In2MnO8Te [Cmmm] / DFT-PBEsol / Hill-averaged shear modulus G_H 72.88 GPa / VRH-averaged elastic modulus E 191.7 GPa / highest spin moment of any atom 2.494 Bohr magnetons / ν_H 0.315 / longitudinal sound velocity v_l (polycrystalline) 6.506 km s⁻¹ / v_t (polycrystal) 3.381 km s⁻¹
CrPt5 [P-62m] / PET-OMat-S (machine-learned potential) / Hill-averaged shear modulus G_H 51.03 GPa / VRH-averaged elastic modulus E 142.1 GPa / stiffness matrix element C11 314.3 GPa / stiffness matrix element C12 199.1 GPa / stiffness matrix element C13 157.4 GPa / stiffness matrix element C33 318.5 GPa
AgCuO2 [I4122] / SevenNet-0 (machine-learned potential) / Hill-averaged shear modulus G_H 11.94 GPa / VRH-averaged elastic modulus E 34.63 GPa / excess enthalpy over a mechanical mixture of P42/mmc AgO and P42/mmc CuO 15.16 meV/atom / ν_H 0.451
YLuO3 [R3c] / DFT-PBEsol / Hill-averaged shear modulus G_H 68.79 GPa / VRH-averaged elastic modulus E 179.5 GPa / stiffness matrix element C11 280.1 GPa / stiffness matrix element C12 139.8 GPa / stiffness matrix element C13 98.86 GPa
AuCu3Pd2Pt2 [Fmmm] / EAM (force field) / Hill-averaged shear modulus G_H 52.38 GPa / VRH-averaged elastic modulus E 143.6 GPa / highest phonon frequency at q = 0 for the cell used in the calculation 227.1 cm-1 / excess enthalpy over a mechanical mixture of I4/mmm Pt2AuCu5 and I4/mmm Pt2AuPd5 -3.419 meV/atom / ν_H 0.371 / longitudinal sound velocity v_l (polycrystalline) 4.138 km s⁻¹
ordered Cd0.2Hg0.8Se0.6Te0.4 [Imm2] / DFT-PBEsol / Hill-averaged shear modulus G_H 13.84 GPa / VRH-averaged elastic modulus E 37.82 GPa / ν_H 0.366 / longitudinal sound velocity v_l (polycrystalline) 2.947 km s⁻¹ / v_t (polycrystal) 1.354 km s⁻¹ / Debye temperature from elastic constants 144.7 K
Ba2CaOP2Sr [Immm] / optB88-vdW / Hill-averaged shear modulus G_H 33.48 GPa / VRH-averaged elastic modulus E 82.78 GPa / excess enthalpy over a mechanical mixture of I4/mmm Ba2Sr2P2O and I4/mmm Ba2Ca2P2O 11.20 meV/atom / ν_H 0.236 / longitudinal sound velocity v_l (polycrystalline) 4.816 km s⁻¹ / v_t (polycrystal) 2.830 km s⁻¹
Y6As4PBi [C2/m] / PET-OMAD-S (machine-learned potential) / Hill-averaged shear modulus G_H 46.29 GPa / VRH-averaged elastic modulus E 115.3 GPa / highest phonon frequency at q = 0 for the cell used in the calculation 296.5 cm-1 / excess enthalpy over a mechanical mixture of C2/m Y6As5Bi and C2/m Y6P5Bi -1.097 meV/atom / ν_H 0.245 / longitudinal sound velocity v_l (polycrystalline) 4.754 km s⁻¹
CdMg3S3Se3Zn2 [Cm] / PET-OMAD-S (machine-learned potential) / Hill-averaged shear modulus G_H 18.74 GPa / VRH-averaged elastic modulus E 50.53 GPa / highest phonon frequency at q = 0 for the cell used in the calculation 351.6 cm-1 / excess enthalpy over a mechanical mixture of Cm MgZnSSe and Cm MgCdSSe 5.212 meV/atom / ν_H 0.348 / longitudinal sound velocity v_l (polycrystalline) 4.579 km s⁻¹
MgZrPtAg [F-43m] / SevenNet-0 (machine-learned potential) / Hill-averaged shear modulus G_H 21.31 GPa / VRH-averaged elastic modulus E 60.42 GPa / stiffness matrix element C11 137.2 GPa / stiffness matrix element C12 114.1 GPa / stiffness matrix element C44 32.10 GPa / ν_H 0.417
CsCl-type AlSc / SevenNet-0 (machine-learned potential) / Hill-averaged shear modulus G_H 13.76 GPa / VRH-averaged elastic modulus E 39.20 GPa / stiffness matrix element C11 89.53 GPa / stiffness matrix element C12 85.82 GPa / stiffness matrix element C44 37.44 GPa / ν_H 0.425
FePbSn [Ima2] / SevenNet-l3i5 (machine-learned potential) / Hill-averaged shear modulus G_H 17.82 GPa / VRH-averaged elastic modulus E 50.00 GPa / highest phonon frequency at q = 0 for the cell used in the calculation 150.8 cm-1 / excess enthalpy over a mechanical mixture of I4/mcm FeSn2 and I4/mcm FePb2 33.10 meV/atom / ν_H 0.403 / longitudinal sound velocity v_l (polycrystalline) 3.297 km s⁻¹